Computed values

According to BEEF-vdW + harmonic transition-state theory on rescaled rev-vdW-DF2 geometries and vibrations, H diffusion from a deeper to a shallower site at Al/Ir-terminated IrAl(110) (H at 2.0 at./nm², from its strongest binding site 2.15 to 4.3 Å under the surface to its strongest up to 2.15 Å under it, uncorrected for tunneling) (remark: not checked against measurements) has a lg(k/s⁻¹) at 200 °C of 9.9, a lg(k/s⁻¹) at 300 °C of 10.5 and a lg(k/s⁻¹) at 400 °C of 10.8.
At the ωB97M-V//ωB97X-D3(BJ) level, I atom loss from gas-phase WO<sub>2</sub>I⁻ to give WO<sub>2</sub>⁻ (remark: not checked against measurements; includes a large, rough spin-orbit shift; spin-contaminated) shows a reaction energy for dissociation at 0 K of 3.81 eV.
According to ωB97M-V//ωB97X-D3(BJ), the gas-phase dissociative ionization e⁻ + MoCp2H2 → MoCpH2⁺ (rearranged) + Cp + 2 e⁻ (remark: not checked against measurements) has a thermodynamic threshold (T = 0 K) of 11.53 eV.
At the PBEsol ΔSCF on r2SCAN geometries level, Al at the B position (Al<sub>B</sub>) in h-boron nitride in P6<sub>3</sub>/mmc (at the measured lattice, charge 0, atom: N with 2 B at 1.41 Å and 1 Al at 1.75 Å, 1.7 Å from the defect) (remark: such values missed their lab check) shows a N 1s core-level shift relative to the perfect crystal of -1.23 eV.
According to r2SCAN-D4/SMD//B3LYP-D4, the aqueous cleavage of the Si-N bond of SiH(NH2)2-NHSiH3 (a cluster model of hydrogen-rich nitride or polysilazane) by OH⁻ (3 further explicit waters, etchant at 1 mol/L, associative path) (remark: this method missed its lab check) has a relative Gibbs energy of the pre-reactive complex (25 °C, separated reactants as zero) of 24.1 kJ/mol, an activation free energy from the separated reactants to the first transition state (Si–O bond formation) at 25 °C of 51.5 kJ/mol, a G<sub>rel</sub> of the 1st intermediate (adduct, T = 25 °C, referenced to separated reactants) of 15.9 kJ/mol, a relative Gibbs energy of TS2 (hydrogen transfer, 25 °C, separated reactants as zero) of 45.2 kJ/mol, a relative free energy at 25 °C of the adduct formed as the second intermediate, with the sum of the isolated reactants set to zero of 38.6 kJ/mol and a free energy at 25 °C of the third activated complex (cleavage of the Si-N bond) with the separated reactants taken as zero of 45.2 kJ/mol.
According to r2SCAN, HfRh<sub>3</sub>B in Pm-3m (geometry optimized at the r²SCAN level) (remark: its Fermi surface is small, so slight doping could change this greatly; it has a gap, or nearly one, in some functional, so may be no metal) has a ballistic conductance per unit area across the (001) plane of 0.0116 ×10¹⁵ S/m², a ballistic conductance per unit area across the (110) plane of 0.0116 ×10¹⁵ S/m² and a ballistic conductance per unit area across the (111) plane of 0.0115 ×10¹⁵ S/m².
According to r2SCAN, oxygen vacancy in amorphous indium–gallium–zinc oxide (In:Ga:Zn atomic ratio 1:4:1) (32 sites able to capture electrons sampled, E<sub>F</sub> − E<sub>CBM</sub> = 0) (remark: a learned potential made the glass; not checked against measurements) has a percentage of sites whose stable charge state is 0 of 50 % and a percentage of sites whose stable charge state is +2 of 50 %.
At the optB86b-vdW level, parallel bilayer MoSe<sub>2</sub> on the sliding pathway with initial state AbA BcB and final state AbA CaC (anion sites in capitals, lowest plane first, at a biaxial strain of -4%) (remark: not checked against measurements; sensitive to the choice of valence shells) shows a γ<sub>DW</sub> (shear, Frenkel-Kontorova) of 0.962 eV/nm, a tensile domain-wall energy per unit length in the FK model of 1.522 eV/nm and a domain wall width w<sub>tensile</sub> (FK model) of 7.23 nm.
According to r2SCAN+rVV10//rev-vdW-DF2, the dissociation of adsorbed CHNH<sub>2</sub> into adsorbed NH<sub>2</sub> and CH on the Al-terminated RuAl(100) surface (remark: not checked against measurements) has a reaction energy with each species adsorbed separately of -0.67 eV.
According to r2SCAN with spin–orbit coupling + Boltzmann transport with a constant mean free path, La3HfBi5 in P63/mcm (r2SCAN structure) (remark: the same calculation in r2SCAN missed its lab check; without dispersion, so weakly bound layers or chains may lie too far apart; so anisotropic that a polycrystal's value can lie far from the mean) has a 295 K ordinary Hall coeff. (low field, B along a, − for electrons, + for holes) of 5.57 ×10⁻¹⁰ m³/C, an ordinary Hall coefficient R<sub>0</sub> in the low-field limit (T = 295 K, H ∥ c, negative for electrons) of 26.1 ×10⁻¹⁰ m³/C and a directional mean of the ordinary Hall coefficient for ω<sub>cτ</sub> ≪ 1 at 295 K (R<sub>H</sub> < 0 for electrons) of 12.4 ×10⁻¹⁰ m³/C.
According to r2SCAN, a Zn atom (bonded to 5 O; 3.47 Å from the defect) at an O vacancy (charge +2; the missing O was bonded to 2 Ga and 1 Zn; nearest metals Zn at 2.2 Å, Ga at 2.3 Å, Ga at 2.6 Å, Zn at 3.3 Å and Zn at 3.5 Å) in amorphous In-Ga-Zn-O (In:Ga:Zn = 1:2:1) (remark: not checked against measurements; a learned potential made the glass; without the cell's charged background, about 0.2 eV higher per unit of positive charge; with the core hole its sign may differ) has a ΔE<sub>B</sub>(Zn 1s, initial state) with respect to the pristine-film Zn average of 0.29 eV and a ΔE<sub>B</sub>(Zn 1s, initial state) with respect to the same site in the defect-free cell of 0.47 eV.
At the scalar-relativistic ωB97M-V level, an isolated pair of neutral Ti and Co atoms (lowest electronic state found, head-on collision, by centre-of-mass energy) (remark: not checked against measurements) shows a turning-point distance for a collision energy of 1 eV of 1.524 Å, a turning-point distance for a collision energy of 3 eV of 1.422 Å, a turning-point distance for a collision energy of 10 eV of 1.271 Å, a turning-point distance for a collision energy of 30 eV of 1.101 Å, a turning-point distance for a collision energy of 100 eV of 0.886 Å and a turning-point distance for a collision energy of 300 eV of 0.692 Å.
According to HSE06 on r2SCAN geometries, 0.781 at.% B-substituted Si (Fd-3m, impurity density 3.9×10²⁰ cm⁻³) (regularly spaced neutral dopants, constrained to the pristine r2SCAN cell, no SO coupling) (remark: not checked against measurements) has a Fermi level penetration into the valence band (rigid bands of the pure host, same hole density) of 0.162 eV and a rigid-band density of states at the Fermi level of the undoped host at the same hole concentration of 3.7e+21 per eV per cm³.
At the r2SCAN level, the 60 In atoms in amorphous In-Ga-Zn-O (In:Ga:Zn = 10:1:1) (defect-free, melt-quenched sample 1) (remark: not checked against measurements; a learned potential made the glass) shows an initial-state σ(ΔE<sub>B</sub>) of In 1s across atoms of 0.25 eV, a minimum initial-state ΔBE(In 1s) referenced to the average BE of -0.55 eV and a highest In 1s binding energy shift from the atoms' average in the initial-state approximation of 0.47 eV.
At the HSE06 + one-dimensional multiphonon theory level, a pair made of an O vacancy and Nb at the Hf position (V<sub>O</sub>–Nb<sub>Hf</sub>) in monoclinic hafnium dioxide in P2<sub>1</sub>/c (oxygen site having 3 hafnium neighbours, mean distance 2.08 Å, excess of spin-up over spin-down worth 0 μB at charge +3 and 1 μB at charge +2) (remark: the pair isn't bound at some charges; from an extrapolated curve; other routes probably dominate; such values missed their lab check badly, and real capture can be far faster) shows a direct multiphonon electron capture cross-section at 300 K, charge state +3 of 1.8e-19 cm², a direct multiphonon electron capture cross-section at 150 K, charge state +3 of 4.4e-20 cm², a direct multiphonon electron capture cross-section at 450 K, charge state +3 of 1e-18 cm², an electron capture coefficient C<sub>n</sub> at 300 K by direct multiphonon capture, initial charge state +3 of 1.7e-12 cm³/s and an E<sub>a</sub> of the electron capture cross section around 300 K, defect initially in charge state +3 of 0.09 eV.
According to r2SCAN+rVV10, the etch step (*Si)2SiF2 + HCl(g) → (*Si)SiClF2 + *SiH (HCl breaking the Si-Si back bond; once the site has reacted with 1 F2) on F-Si(111) surface with each top Si atom singly terminated (simulation box with 1.15 nm² in-plane area) (remark: an adsorbed atom starts beneath the surface) has a vibrational zero-point correction to ΔE‡ with respect to the pre-reaction adsorption complex of -0.05 eV, a ΔZPE (separated reactants → TS) of -0.03 eV and a change in zero-point energy upon adsorption, before reaction of 0.02 eV.